First-principles data

low-quartz SiO2 (0001) surface capped with F at 9.7 atoms per nm², etch step (*O)SiF3 + CF4(g) → *OCF3 + SiF4(g) (CF4 breaking the last Si-O back bond; once the site has reacted with 1 HF), 1.44 nm² cell by r2SCAN+rVV10 => Si-F distance at the transition state (a bond that the reaction forms) 1.65 Å, O-C distance at the transition state (a bond that the reaction forms) 2.38 Å, scissile F–C bond length in the transition structure 2.54 Å, scissile Si–O bond length in the transition structure 1.79 Å